Computed values

Task: estimate the r²SCAN+rVV10 result for a Br atom (in Br3Ti; bonded to Ti, and to Si of the surface; one of 2 alike) of reacted TiBr4 (split into Br3Ti (on Co and Si) and Br (on Co and Si)) on CoSi2(111) without adsorbates, its outer trilayer consisting of one Co plane between two Si planes (coverage 0.91 per nm²) (remark: other products may be lower).
Answer: bond distance R(Br–Ti) 2.67 Å, Br(adsorbate)-Si(surface) bond distance 2.38 Å and height relative to the topmost heavy atom of the surface before adsorption 2.3 Å